At the r2SCAN+rVV10 level, benzene adsorbed on bare Ge(100), with buckled dimers (p(2×2)) (coverage 0.78 per nm², intact) shows a shortest C(adsorbate)-Ge(surface) bond length of 2.06 angstrom and a largest change in C–C bond distance upon adsorption of 0.095 angstrom.